At the PBEsol level, Zn8CS7 in P63mc (far pair) (remark: doubtful) shows a pair interaction energy E<sub>int</sub> (negative values indicate attraction) of -0.292 eV.